Crystal & Case & Method & Remark & Result \\
\hline
clean W(110) & reaction CCTBA → CO* + C11H10Co2O5* (dissociative adsorption), 1.13 nm² surface cell & r2SCAN+rVV10 & not checked against measurements & E(product) − E(separated reactants) -6.04 eV; product energy referenced to the separated reactants, at the energetically preferred site found -8.98 eV \\
the reaction BH3* → BH2* + H* on Ir(111) precovered with 2.5 Me-amd per nm² & 1.61 nm² cell, Me-amd: N,N'-dimethylacetamidinate & optB88-vdW//rev-vdW-DF2 & not checked against measurements & ΔE$_{r}$ (each adsorbed species calculated separately) 0.05 eV \\
*SiCl$_{3}$CH$_{2}$CHCH$_{2}$ → *SiCl$_{2}$CH$_{2}$CHCH$_{2}$ + *Cl on the Co/Si-terminated CoSi$_{2}$(110) facet & - & RPBE//rev-vdW-DF2 & not checked against measurements & ΔE$_{r}$ (each adsorbed species calculated separately) -0.68 eV \\
surface reaction NH$_{3}$* → NH$_{2}$* + H* over θ-CuAl$_{2}$(101) (Al/Cu termination) & - & r2SCAN+rVV10//rev-vdW-DF2 & not checked against measurements & ΔE$_{r}$ (each adsorbed species calculated separately) -0.52 eV \\
reaction Hf(cyclo[CCHCHCHCH])Cl* → Hf(cyclo[CCHCHCHCH])* + Cl* on Hf/N-terminated HfN(100) & - & RPBE//rev-vdW-DF2 & this method puts whole depositions too far uphill & ΔE$_{r}$ (each adsorbed species calculated separately) 0.72 eV \\
reaction Si$_{3}$H$_{8}$* → SiH$_{3}$SiHSiH$_{3}$* + H* on Si-terminated tetragonal WSi$_{2}$(112) precovered with 4.0 N(CH$_{3}$)$_{2}$ per nm² & surface cell area 1.24 nm² & optB88-vdW//rev-vdW-DF2 & not checked against measurements & ΔE$_{r}$ (each adsorbed species calculated separately) -0.29 eV \\
silanol-terminated alpha-cristobalite SiO$_{2}$ (101) surface, 4.9 OH nm⁻², all single silanols & etch step (*O)3Si(OH) + HF(g) + NH3(g) → (*O)3SiF + H2O(g) + NH3(g) (HF replacing OH, with NH3 as the proton's relay), 1.63 nm² surface cell & HSE06-D3(BJ)//r2SCAN+rVV10 & not checked against measurements & reaction energy at infinite separation of both reactants and products -0.32 eV; reaction energy before product desorption, relative to the separated reactants -1.32 eV; energy required to desorb both product molecules into the gas phase 1.01 eV \\
Br elimination from adsorbed SiBr$_{2}$I$_{2}$ to adsorbed SiBrI$_{2}$ on Si-terminated ZrSi$_{2}$(021) (lattice axes c < a < b) & - & optB88-vdW//rev-vdW-DF2 & not checked against measurements & ΔE$_{r}$ (each adsorbed species calculated separately) -1.57 eV \\
amorphous Al$_{2}$O$_{3}$ with no adsorbates or capping groups & etch step *OH + *OH → *O + H2O(g) (H2O forming from OH and a neighbouring OH; once the site has reacted with 2 HCl), O site with starting neighbours H 0.97 Å, Al 1.85 Å, Al 1.88 Å, Al 2.40 Å, the 0.97 Å bond being cleaved, cell area 1.11 nm² & HSE06-D3(BJ)//r2SCAN+rVV10 & not checked against measurements; one patch of a glass that a learned potential made; the initial surface may have a lower form & ΔE$_{rxn}$ (to separated products) 1.91 eV; ΔE$_{rxn}$ to the adsorbed (pre-desorption) products 1.22 eV \\
amorphous GeSe & reaction Ge-Ge + NH3 → Ge-NH2 + H-Ge of one molecule with one Ge-Ge bond, lowest found in a search over such bonds & PBE0-D3(BJ) on r2SCAN+rVV10 geometries & the same calculation in r2SCAN+rVV10 missed its lab check on reaction energies; a learned potential made the glass & overall reaction energy from the free gas molecule and guest-free glass to the product (negative if downhill) 0.29 eV \\
the reaction Al(CH3)(Cp)* → Al(CH3)* + (Cp)* on Al/Cu-terminated η2-CuAl(001) (axes b < c < a) & - & rev-vdW-DF2 & this method puts whole depositions too far uphill & ΔE$_{r}$ (each adsorbed species calculated separately) -0.33 eV \\
silicon-rich hydrogenated amorphous silicon nitride (SiN:H) with 13% H (modelled as Si52N56H16) & reaction Si-Si + NH3 → Si-NH2 + H-Si of one molecule with one Si-Si bond, at one 2.43 Å bond picked for a low transition state, with the attacked Si bonded to 3 N and 1 Si, and the leaving Si to 1 H, 2 N and 1 Si at angles of 106°, 110° and 117° to the bond & PBE0-D3(BJ) on r2SCAN+rVV10 geometries & the same calculation in r2SCAN+rVV10 missed its lab check on reaction energies; the glass is a bond-switching model; other bonds change too & overall reaction energy from the free gas molecule and guest-free glass to the product (negative if downhill) -0.60 eV \\
cleavage of AlHBr* into AlBr* + H* on a D0₂₃ ZrAl$_{3}$(110) slab terminated by Al & - & optB88-vdW//rev-vdW-DF2 & this method puts whole depositions too far uphill & ΔE$_{r}$ (each adsorbed species calculated separately) 0.13 eV \\
fluorinated bixbyite In2O3(111), with 3.4 F per nm² & ligand transfer F* + Ga(NMe2)3 → NMe2* + GaF(NMe2)2, which hands NMe2 to a top In atom (originally bonded to 3 O and 3 F), 1.78 nm² cell & r2SCAN+rVV10 & not checked against measurements; its electronic state is in doubt; the product has a lower form & reaction energy at infinite separation of both reactants and products 1.19 eV; energy to desorb the gaseous product 2.48 eV \\
α-AlF$_{3}$(01$\bar{1}$2) at the hexacoordinated surface site & ligand transfer F* + Al(CH3)3 → CH3* + AlF(CH3)2, which hands CH3 to a top Al atom (originally bonded to 6 F; already with 1 CH3 in place of as many F), 1.92 nm² surface cell & ωB97M-V//r2SCAN+rVV10 & not checked against measurements; the ligand ends on another atom & reaction energy at infinite separation of both reactants and products 0.71 eV \\
amorphous Si2N2O with 1.7 NH2, 3.4 OH and 3.4 NH per nm² & etch step (*O)SiF3 + H2O(g) → *OH + SiF3(OH)(g) (H2O breaking the last Si-O back bond; once the site has reacted with 2 HF; the site also has a dative bond to *NH2), at the Si that starts bonded to F at 1.64, F at 1.64, F at 1.67, N at 1.74 and O at 1.77 Å, whose 1.77 Å bond breaks, 1.18 nm² cell & rev-vdW-DF2//r2SCAN+rVV10 & not checked against measurements; its edge-sharing tetrahedra may be unusually reactive; one patch of a glass that a learned potential made; one site of one small amorphous model; other bonds change too; the reference surface relaxed to a lower form; the surface is metastable, as it has a lower form & energy of reaction for infinitely separated reactants and products 0.05 eV; energy of the adsorbed products relative to the separated reactants -0.61 eV; E$_{des}$ of the gaseous product 0.66 eV \\
the reaction Ti(CH2)(CH3)Cp2* → Ti(CH3)Cp2* + CH2* on Si/Ti-terminated Ti5Si3(0001) & - & r2SCAN+rVV10//rev-vdW-DF2 & this method puts whole depositions too far uphill; a bond is so stretched that an adsorbate may be little more than its pieces; run without spin, with rev-vdW-DF2's change with spin added; the program warned about an electronic state; an adsorbate's ring lies on the surface, and has nearly left its metal & ΔE$_{r}$ (each adsorbed species calculated separately) -1.89 eV \\
a-SiBCN containing 8 at.% H (Si$_{28}$B$_{24}$N$_{54}$C$_{8}$H$_{10}$ cell) & reaction B-C + CH3OH → B-OCH3 + H-C of one molecule with one B-C bond, minimum over the sampled bonds of this type & rev-vdW-DF2 on r2SCAN+rVV10 geometries & the same calculation in r2SCAN+rVV10 missed its lab check on reaction energies; the glass is a bond-switching model; this glass's gap and easiest reactions may be those of defects; the attacked bond doesn't fully break & overall reaction energy from the free gas molecule and guest-free glass to the product (negative if downhill) -2.22 eV \\
clean Co(0001) & reaction OH* → O* + H* (ligand's decomposition on a metal; following H2O → OH* + H), 0.84 nm² surface cell & r2SCAN+rVV10 & not checked against measurements & reaction energy (negative = exothermic) -0.01 eV \\
clean Nb(110) & reaction Ti(NMe2)4 → Ti(NMe2)3* + NMe2* (dissociative adsorption), 1.23 nm² surface cell & RPBE//r2SCAN+rVV10 & not checked against measurements & product energy referenced to the separated reactants, at the energetically preferred site found -0.21 eV \\
clean Pt(111) & reaction GeH4 → GeH3* + H* (dissociative adsorption), 1.07 nm² surface cell & rev-vdW-DF2//r2SCAN+rVV10 & not checked against measurements; its electronic state is in doubt & product energy referenced to the separated reactants, at the energetically preferred site found -1.62 eV \\
the reaction CH3C(CH3)NCCH3* → CH3C(CH3)N* + CH3C* on Al-terminated NiAl(100) & - & RPBE//rev-vdW-DF2 & not checked against measurements & ΔE$_{r}$ (each adsorbed species calculated separately) -1.37 eV \\
AlF$_{3}$(ads) → AlF$_{2}$(ads) + F(ads) on the Rh(100) surface & - & r2SCAN+rVV10//rev-vdW-DF2 & this method puts whole depositions too far uphill & ΔE$_{r}$ (each adsorbed species calculated separately) 0.71 eV \\
amorphous-phase Hf$_{2}$Si$_{2}$O$_{5}$N$_{2}$ & reaction Hf-N + HCl → Hf-Cl + H-N of one molecule with one Hf-N bond, minimum over the sampled bonds of this type & r2SCAN on r2SCAN+rVV10 geometries & the same calculation in r2SCAN+rVV10 missed its lab check on reaction energies; a learned potential made the glass; the search is unsure in glasses with a metal; the attacked bond doesn't fully break & overall reaction energy from the free gas molecule and guest-free glass to the product (negative if downhill) -1.10 eV \\
SiCl$_{2}$F* → SiClF* + Cl* on Si-terminated HfSi(210) (b < c < a) & - & rev-vdW-DF2 & not checked against measurements & ΔE$_{r}$ (each adsorbed species calculated separately) -0.06 eV \\
GaAs (001) (beta2(2x4) reconstruction, otherwise clean) & reaction AsHC(CH3)3* → AsH* + H* + CH2C(CH3)2(g) (β-hydride elimination; the group's β H atom goes to a surface Ga atom that is two bonds from its site) at a threefold atom at the trench's edge and the dimer atom that it bears (Ga-AsHC(CH3)3 and As-H), 2.55 nm² surface cell & RPBE//r2SCAN+rVV10 & not checked against measurements; the reference surface relaxed to a lower form & ΔE$_{rxn}$ (separated products) 1.29 eV; reaction energy with products still adsorbed 1.44 eV; desorption energy of the volatile product -0.14 eV \\
MgO(111) hydroxylated with 13.1 bridging OH nm⁻² & etch step *Mg + *OH + HI(g) → *Mg-I + H2O(g) (HI turning OH into H2O), 0.91 nm² surface cell & r2SCAN+rVV10 & not checked against measurements & energy of reaction for infinitely separated reactants and products -0.35 eV \\
amorphous-phase WO$_{3}$ & reaction W-O + H2S → W-SH + H-O of one molecule with one W-O bond, at one 1.7 Å bond picked for a low product, with the attacked W bonded to 4 O, and the leaving O to 1 W & rev-vdW-DF2 on r2SCAN+rVV10 geometries & the same calculation in r2SCAN+rVV10 missed its lab check on reaction energies; a learned potential made the glass; its cells are open ones, with large voids; the search is unsure in glasses with a metal; the attacked bond doesn't fully break & overall reaction energy from the free gas molecule and guest-free glass to the product (negative if downhill) -0.89 eV \\
amorphous-phase Ta$_{2}$O$_{5}$ & reaction Ta-O + CH3OH → Ta-OCH3 + H-O of one molecule with one Ta-O bond, at a typical 2.03 Å bond making Ta–O–Ta angles of 130° and 135°, target Ta bonded to 6 O, leaving O to 3 Ta & PBE0-D3(BJ) on r2SCAN+rVV10 geometries & the same calculation in r2SCAN+rVV10 missed its lab check on reaction energies; a learned potential made the glass; other bonds change too; the search is unsure in glasses with a metal; the attacked bond doesn't fully break & overall reaction energy from the free gas molecule and guest-free glass to the product (negative if downhill) 1.20 eV \\
CH$_{3}$CH(CH$_{2}$)CH$_{3}$ elimination from surface-bound Al(CH$_{3}$CH(CH$_{2}$)CH$_{3}$)2(CH$_{2}$CHCH$_{2}$), giving adsorbed Al(CH$_{3}$CH(CH$_{2}$)CH$_{3}$)(CH$_{2}$CHCH$_{2}$) and adsorbed CH$_{3}$CH(CH$_{2}$)CH$_{3}$, on Ni$_{2}$Al$_{3}$(10$\bar{1}$1) with Al termination & - & rev-vdW-DF2 & this method puts whole depositions too far uphill & ΔE$_{r}$ (each adsorbed species calculated separately) -0.54 eV \\
HCHO(ads) → HCO(ads) + H(ads) on Ru(0001) with 1.3 nm⁻² of preadsorbed 2,4-dimethylpentadienyl & 1.59 nm² cell, dmpd: 2,4-dimethylpentadienyl & RPBE//rev-vdW-DF2 & not checked against measurements; an adsorbed state may be short-lived & ΔE$_{r}$ (each adsorbed species calculated separately) -0.42 eV \\
the reaction CHCHCC* → C2H2* + C2* on Si/Ti-terminated C54-TiSi2(131) (axes a < b < c) & - & RPBE//rev-vdW-DF2 & not checked against measurements & ΔE$_{r}$ (each adsorbed species calculated separately) 0.06 eV \\